Compound & Case & Theory & Remark & Ground-state Bader charge of Si [e] & Final-state partial charge on Si from Bader analysis, including the charge of the core hole [e] & Extra electrons in the adsorbate's Bader volumes with the core hole relative to the ground state (overestimate of charge transfer) \\
\hline
a-SiO$_{2}$ (4.1 OH/nm²) & Si atom (in C3H9O3Si; bonded to 3 O, and to O of the surface) of the adsorbed product of the step O-H* + SiPh(OMe)3 → O-Si(OMe)3* + C6H6, coverage 0.69 per nm² & r2SCAN on r2SCAN+rVV10 geometries & one small patch, and a learned potential made the glass; the surface is metastable, as it has a lower form; the product may have lower forms & 3.21 & 3.44 & 0.21 \\